Computed values

When NaW2SbO8 in C2 is calculated with r2SCAN+rVV10, the magnetic moment is 0.00 μB/atom.